DFT results

formula, case, functional, remark, result
amorphous SiO₂ with 4.1 OH/nm², "band of the antisymmetric Si-O stretch of O bonded to two Si (one mode per cell) at the reacting site after the step O-H* + SiH2I2 → O-SiH2I* + HI, computational cell 1.5 nm² in area", rev-vdW-DF2, "one small patch, and a learned potential made the glass; the product may have lower forms", average bond length for the stretching mode 1.631 Å
Si(110) slab with H atoms on the remaining surface sites, "band of the symmetric N-H stretch of NH2 bonded to Si (one mode per cell) at the reacting site after the step NH3(g) → NH2* + H* (at two bonded surface atoms (bare Si and bare Si)), computational cell 1.3 nm² in area", r2SCAN+rVV10, the product may have lower forms, average bond length for the stretching mode 1.011 Å; longitudinal interatomic force constant (Cartesian IFC) of the bond 41.8 eV/Å²
"NH₂/NH-terminated β-Si₃N₄(0001) (6.0 NH₂ nm⁻², 6.0 NH nm⁻²)", "band of the C-C stretch of CH bonded to two C and Hf (mixed with the bend of CH bonded to two C and Hf; the 2nd highest in wavenumber of 3 such; 6 modes per cell) at the reacting site after the step N-H* + Hf(MeCp)2Me(OMe) → N-Hf(MeCp)2(OMe)* + CH4, computational cell 1.5 nm² in area", DFT (PBEsol), the product may have lower forms, average bond length for the stretching mode 1.417 Å